Calculated properties

| Crystal | Space group | Theory | Remark | Energy of mixing from VRh and TaRh in the P4/mmm structure [meV/atom] |
|---|---|---|---|---|
| Ta3VRh4 | I4/mmm | DFT-LDA | doubtful: it includes the strain energy of another functional's geometry | 12.57 |